Computed values

Task: estimate the r²SCAN result for an In atom (bonded to 5 O and 1 H; to 6 O without the defect; 1.90 Å from the defect) at interstitial H (charge -1; as H on metal; nearest metals In at 1.9 Å, In at 1.9 Å, Ga at 2.8 Å, Ga at 2.8 Å and Zn at 3.2 Å) in amorphous InGaZnO₄ (a-InGaZnO₄) (remark: not checked against measurements; a learned potential made the glass; usually not the lowest form at this charge; includes a lasting rearrangement of the glass; without the cell's charged background, about 0.2 eV higher per unit of positive charge; with the core hole its sign may differ).
Answer: initial-state In 1s binding-energy shift (relative to its element's mean in the defect-free film) -0.08 eV and initial-state In 1s binding-energy shift (relative to the same atom without the defect) 0.13 eV